Within DFT (r2SCAN), the (100) surface of BaZnAlSi2 in I-4m2 (6.7 Å film) is found to have a surface energy of 0.72 J/m2. The (10-11) surface of TiMo4 in R-3m (11.0 Å film) was studied in hybrid DFT (HSE06) (remark: doubtful: it includes the strain energy of another functional's geometry), where its surface energy equals 3.52 J/m2. The (110) surface plane of NaO (sodium oxide) in Cmce, orthorhombic (film 4.3 angstroms in thickness) was studied in PBEsol+D3 (remark: doubtful: it includes the strain energy of another functional's geometry), where its surface energy equals 0.81 J/m2. The (010) surface plane of VGaO3 (vanadium gallium oxide) in Cmcm, orthorhombic (film 12.1 angstroms in thickness) was studied in DFT-PBEsol (remark: not the ground state), where its surface energy equals 0.93 J/m2. Within BEEF-vdW, the (110) surface plane of ScHfIrCo intermetallic in F-43m, cubic (film 6.7 angstroms in thickness) (remark: doubtful: it includes the strain energy of another functional's geometry) is found to have a surface energy of 1.87 J/m2. The (100) surface of CsAgCl2 in P4/nmm (12.4 Å film) was studied in PET-OMAD-S (machine-learned potential), where its surface energy equals 0.18 J/m2. Within DFT (r2SCAN), the (11-20) surface of Ga3AlN4 in R3m (4.7 Å film) is found to have a surface energy of 2.22 J/m2. The (010) surface of Sr3Zn3Ga in P-1 (11.1 Å film) was studied in MS0 (remark: doubtful: it includes the strain energy of another functional's geometry), where its surface energy equals 0.39 J/m2. Within HSEsol, the (11-20) surface plane of Ni2AuSn4 intermetallic in R-3m, rhombohedral (film 4.2 angstroms in thickness) (remark: doubtful: it includes the strain energy of another functional's geometry) is found to have a surface energy of 0.99 J/m2. Within MS-B86bl, the (10-11) surface plane of Mg3Ga intermetallic in R-3m, rhombohedral (film 10.4 angstroms in thickness) (remark: doubtful: it includes the strain energy of another functional's geometry) is found to have a surface energy of 0.64 J/m2. Within DFT (r2SCAN), the (010) surface of RbHS in P21/m (15.1 Å film) is found to have a surface energy of 0.22 J/m2. Within MACE-MPA-0 (machine-learned potential), the (001) surface plane of ZrCoGe (zirconium cobalt germanide) in P4/nmm, tetragonal (film 19.2 angstroms in thickness) is found to have a surface energy of 1.49 J/m2. The (010) surface of La2RuFeSi4 in Amm2 (4.2 Å film) was studied in hybrid DFT (HSE06) (remark: doubtful: it includes the strain energy of another functional's geometry), where its surface energy equals 1.79 J/m2. The (110) surface plane of Au2CuSn3 intermetallic in Cmcm, orthorhombic (film 8.3 angstroms in thickness) was studied in r2SCAN+SOC (remark: doubtful: it includes the strain energy of another functional's geometry), where its surface energy equals 0.75 J/m2. The (010) surface of Sr2Ga2Ge in C2/m (6.3 Å film) was studied in PET-MAD-S 1.6 (machine-learned potential), where its surface energy equals 0.78 J/m2. Within EAM (force field), the (110) surface plane of AuAg4 intermetallic in I4/mmm, tetragonal (film 6.1 angstroms in thickness) is found to have a surface energy of 0.99 J/m2.